Calculated properties

Formula; Symmetry; Case; Functional; Remark; Result
GaAs; -; Se–H defect pair (Se_As–H_i), net spin 0 μB at charge +2 and 1 μB at charge +1, in a metastable form at charge +1; HSE06 + one-dimensional multiphonon theory; "one charge is never the lowest (negative U); the pair isn't bound at some charges; from an extrapolated curve; such values missed their lab check badly, and real capture can be far faster"; "direct multiphonon capture cross-section at 300 K (electron capture at charge +2) 3e-13 cm²; direct multiphonon capture cross-section at 150 K (electron capture at charge +2) 6e-13 cm²; direct multiphonon capture cross-section at 450 K (electron capture at charge +2) 1.8e-13 cm²; direct multiphonon capture coefficient at 300 K (electron capture at charge +2) 1.4e-05 cm³/s; activation energy of the capture cross-section near 300 K (electron capture at charge +2) -0.03 eV"
InP; -; In-site Pd (Pd_In), net spin 3 μB at charge 0 and 2 μB at charge -1; HSE06 + one-dimensional multiphonon theory; "the spin is unsure; from an extrapolated curve; other routes probably dominate; such values missed their lab check badly, and real capture can be far faster"; "direct multiphonon capture cross-section at 300 K (electron capture at charge 0) 9e-22 cm²; direct multiphonon capture cross-section at 150 K (electron capture at charge 0) 8.9e-24 cm²; direct multiphonon capture cross-section at 450 K (electron capture at charge 0) 1.3e-20 cm²; direct multiphonon capture coefficient at 300 K (electron capture at charge 0) 3.7e-14 cm³/s; activation energy of the capture cross-section near 300 K (electron capture at charge 0) 0.18 eV"
beta-Ga2O3; -; Mg–vacancy defect pair (Mg_Ga–V_Ga), on the Ga site with 4 O neighbours at a mean 1.84 Å and the Ga site with 6 O neighbours at a mean 2.00 Å, net spin 2 μB at charge -2 and 1 μB at charge -3, in a metastable form at charge -3; r2SCAN + one-dimensional multiphonon theory with HSE06 coupling; "the pair isn't bound at some charges; its two charges lie on unlike sites; such values missed their lab check badly, and real capture can be far faster"; direct multiphonon capture cross-section at 300 K (electron capture at charge -2) 2.9e-19 cm²
ZrHfO4; Pc, No. 7; Al–H defect pair (Al_Zr–H_i), net spin 0 μB at charge 0 and 1 μB at charge -1; r2SCAN + one-dimensional multiphonon theory with HSE06 coupling; "one charge is never the lowest (negative U); one charge would lose its carrier to a band; from an extrapolated curve; such values missed their lab check badly, and real capture can be far faster"; direct multiphonon capture cross-section at 300 K (electron capture at charge 0) 1.6e-18 cm²
bixbyite Y2O3; -; O-site N (N_O), net spin 0 μB at charge +1 and 1 μB at charge 0; HISS + one-dimensional multiphonon theory with HSE06 coupling; "one charge is never the lowest (negative U); the spin is unsure; a lower electronic state was found; the carrier changes its orbital on the way; one vibration describes it poorly; the host also self-traps holes; such values missed their lab check badly, and real capture can be far faster"; direct multiphonon capture cross-section at 300 K (hole capture at charge 0) 4.8e-15 cm²
4H-SiC; P6_3mc, No. 186; Al–vacancy defect pair (Al_Si–V_C), on the hexagonal site of Si and the quasi-cubic site of C, net spin 0 μB at charge -1 and 1 μB at charge -2, in a metastable form at charge -1; r2SCAN + one-dimensional multiphonon theory with HSE06 coupling; "the spin is unsure; a lower electronic state was found; depends on where the coupling is taken; such values missed their lab check badly, and real capture can be far faster"; direct multiphonon capture cross-section at 300 K (electron capture at charge -1) 9.7e-22 cm²
β-Si3N4; P63/m; Ge on Si's site next to P on Si's site, net spin 1 μB at charge 0 and 0 μB at charge -1, in a metastable form at charge 0; r2SCAN + one-dimensional multiphonon theory with HSE06 coupling; "one charge is never the lowest (negative U); it has rearranged away from the named sites; one vibration describes it poorly; such values missed their lab check badly, and real capture can be far faster"; direct multiphonon capture cross-section at 300 K (electron capture at charge 0) 1.9e-14 cm²
rutile GeO2; -; vacancy on the Ge sublattice (V_Ge), net spin 2 μB at charge 0 and 1 μB at charge -1; HISS + one-dimensional multiphonon theory with HSE06 coupling; "the same atoms are lower as another defect; such values missed their lab check badly, and real capture can be far faster"; direct multiphonon capture cross-section at 300 K (electron capture at charge 0) 2.7e-20 cm²